First-principles data

the gas-phase reaction Al(OiPr)3 + H2S → Al(OiPr)2(SH) + iPrOH was studied in r2SCAN-D4//PBE0-D3(BJ) (remark: not checked against measurements; the saddle lies below the separated products; the reactants first form a complex; the barrier from the reactants' complex may be much higher), where its activation enthalpy at 298 K (one step, from separated reactants) equals -38.9 kJ/mol. Within optB88-vdW//rev-vdW-DF2, surface decomposition of SiCl<sub>4</sub>* to SiCl<sub>3</sub>* + Cl* on the Si termination of NbSi<sub>2</sub>(10-12) (remark: the same calculation in rev-vdW-DF2 missed its lab check) is found to have an activation barrier from the adsorbed reactant of 0.50 eV and an energy of the transition state relative to the gas-phase reactant of -0.02 eV. Within PBE0-D3(BJ), gaseous Ca(MeCp)2 is found to have a dipole moment of 0.82 D, a HOMO energy of -6.01 eV, a calculated HOMO-LUMO gap of 5.32 eV, a zero-point energy of 581.5 kJ/mol, a standard entropy at 298 K of 481 J/(mol K) and a harmonic wavenumber of the strongest infrared band of 769 cm-1. Within HSE06-D3(BJ)//r2SCAN+rVV10, the reaction Hf* + 4 F* + 4 HNMe2(g) → Hf vacancy + Hf(NMe2)4(g) + 4 HF(g) at a top Hf atom (originally bonded to 5 F and 1 O) on amorphous HfO2 with 6.7 F per nm² (1.19 nm² cell) (remark: r2SCAN+rVV10 missed its lab check on which materials etch; one patch of a glass that a learned potential made; the surface is metastable, as it has a lower form) is found to have an overall reaction energy per atom removed of 8.49 eV.